DFT results

PBEsol on HSE06 geometries gives substitutional Mn on the Ti site in rutile titanium dioxide (P4$_2$/mnm) (charge 0, spin 3/2, about D2h symmetry, nucleus: Ti with 6 O at 1.92 to 2.00 Å, 3.56 Å from the atom with the most spin, mean of 4 alike) (remark: hardly checked against measurements for such a metal) an isotropic ⁴⁷Ti hyperfine coupling a of -0.51 MHz and an axial ⁴⁷Ti hyperfine coupling b (A∥ = a + 2b) of -0.14 MHz.
HSE06 predicts that Ti on Hf's site next to Zr on Hf's site in monoclinic HfO2 (P21/c) (charge -1, spin 1/2, about C1 symmetry, nucleus: Ti with 7 O at 2.03 to 2.32 Å, part of the defect and with the most spin) (remark: transition-metal guests' couplings missed their lab check; much of the isotropic part may be the PAW potential's error; the orbital term is left out, and may be large) has an isotropic ⁴⁷Ti hyperfine coupling a of 43.5 MHz.
PBEsol on HSE06 geometries predicts that substitutional Mo on the Ti site in tetragonal strontium titanate (I4/mcm) (charge +1, spin 1/2, about C1 symmetry, nucleus: Ti with 6 O at 1.89 to 2.02 Å, 3.92 Å from the atom with the most spin) (remark: hardly checked against measurements for such a metal; some of the distortion may be the host's own) has an isotropic ⁴⁷Ti hyperfine coupling a of 2.88 MHz and an axial ⁴⁷Ti hyperfine coupling b (A∥ = a + 2b) of 1.04 MHz.
r²SCAN on HSE06 geometries gives S on C's site next to Ti on Si's site in 4H-SiC (P63mc) (4H polytype, charge +1, spin 1/2, on the quasi-cubic site of C and the quasi-cubic site of Si, about Cs symmetry, nucleus: Ti with 4 C at 1.97 to 2.40 Å, 1 S at 2.39 Å and 1 Si at 2.64 Å, part of the defect and with the most spin) (remark: transition-metal guests' couplings missed their lab check; not fully relaxed; much of the isotropic part may be the PAW potential's error; the orbital term is left out, and may be large; in a test radical the isotropic part was over 25% off the all-electron value) an isotropic ⁴⁷Ti hyperfine coupling a of 20.1 MHz.
DD-PBE0 on HSE06 geometries gives the H-Ti pair (H$_{i}$–Ti$_{Hf}$) in HZO (HfZrO$_4$) (Pc) (polar orthorhombic phase, Hf and Zr in alternate (001) planes, charge 0, spin 1/2, about C1 symmetry, nucleus: Ti with 7 O at 2.08 to 2.36 Å and 1 H at 2.30 Å, part of the defect and with the most spin) (remark: transition-metal guests' couplings missed their lab check; much of the isotropic part may be the PAW potential's error; the orbital term is left out, and may be large) an isotropic ⁴⁷Ti hyperfine coupling a of 43.6 MHz.